Simulation summary

LiAg3O2 (space group Ibam), (110) surface by HSE06, as a correction to r2SCAN (remark: from the mean of two faces 0.5 eV apart) => electron affinity (EA) from the HSE06 hybrid functional 3.69 eV, ionization energy of the lowest-energy surface (HSE06) 5.56 eV
Hf3ZrO8 (space group P-1), (11-2) surface by HSE06, as a correction to r2SCAN => electron affinity (EA) from the HSE06 hybrid functional 2.33 eV, ionization potential from the HSE06 hybrid functional 7.90 eV
TmAuMo2O8 (space group Pmmn, orthorhombic), (001) surface by HSE06, as a correction to r2SCAN (remark: 4f levels left out) => electron affinity (EA) from the HSE06 hybrid functional 4.01 eV, ionization energy of the lowest-energy surface (HSE06) 7.95 eV
orthorhombic yttrium manganite (space group Pnma, orthorhombic), (100) surface by HSE06, as a correction to r2SCAN => electron affinity (EA) from the HSE06 hybrid functional 3.01 eV, ionization potential from the HSE06 hybrid functional 5.73 eV
yttrium orthosilicate (space group C2/c, monoclinic), (100) surface by HSE06, as a correction to r2SCAN => electron affinity (EA) from the HSE06 hybrid functional 0.84 eV, ionization potential from the HSE06 hybrid functional 7.05 eV
corundum-type Mg4Ta2O9, (0001) surface by HSE06, as a correction to r2SCAN => electron affinity (EA) from the HSE06 hybrid functional 0.43 eV, ionization energy of the lowest-energy surface (HSE06) 6.47 eV
ilmenite-type zinc metasilicate, (0001) surface by HSE06, as a correction to r2SCAN => electron affinity (EA) from the HSE06 hybrid functional 0.94 eV, ionization energy of the lowest-energy surface (HSE06) 6.88 eV
zircon-type scandium arsenate (space group I4_1/amd, tetragonal), (100) surface by HSE06, as a correction to r2SCAN => electron affinity (EA) from the HSE06 hybrid functional 3.16 eV, ionization potential from the HSE06 hybrid functional 9.25 eV
Ca2Sb2O7 (space group Imma), (110) surface by HSE06, as a correction to r2SCAN => electron affinity (EA) from the HSE06 hybrid functional 4.13 eV, ionization potential from the HSE06 hybrid functional 7.98 eV
fergusonite LaNbO4 (space group C2/c), (010) surface by HSE06, as a correction to r2SCAN => electron affinity (EA) from the HSE06 hybrid functional 2.54 eV, ionization potential from the HSE06 hybrid functional 7.87 eV
Ca3Al3N5 (space group P-1, triclinic), (10-1) surface by HSE06, as a correction to r2SCAN => electron affinity (EA) from the HSE06 hybrid functional -0.10 eV, ionization energy of the lowest-energy surface (HSE06) 3.72 eV
Hg3Mo2O9 (space group P2_1/m, monoclinic), (001) surface by HSE06, as a correction to r2SCAN (remark: from the mean of two unlike faces) => electron affinity (EA) from the HSE06 hybrid functional 3.42 eV, ionization potential from the HSE06 hybrid functional 7.10 eV
MgInBr3 (space group Pnma), (001) surface by HSE06, as a correction to r2SCAN => electron affinity (EA) from the HSE06 hybrid functional 3.43 eV, ionization energy of the lowest-energy surface (HSE06) 6.08 eV
BaLa7Mg5Nb3O24 (space group P1, triclinic), (210) surface by HSE06, as a correction to r2SCAN => electron affinity (EA) from the HSE06 hybrid functional 2.06 eV, ionization potential from the HSE06 hybrid functional 6.90 eV
TlPb2TaO6 (space group C2/m), (100) surface by HSE06, as a correction to r2SCAN (remark: from the mean of two faces 1.3 eV apart) => electron affinity (EA) from the HSE06 hybrid functional 2.90 eV, ionization energy of the lowest-energy surface (HSE06) 5.52 eV
cubic lead scandium tantalate (space group Fm-3m, cubic), (100) surface by HSE06, as a correction to r2SCAN (remark: from the mean of two faces 0.4 eV apart; about 1.0 eV more on a face of like energy; the crystal distorts in a learned potential) => electron affinity (EA) from the HSE06 hybrid functional 2.40 eV, ionization energy of the lowest-energy surface (HSE06) 6.05 eV